Calculations on Ir6Ti6YZr5 (P-1) (short dopant–dopant distance) with DFT-r2SCAN yield a d_min(Y–Y) of 3.188 angstrom.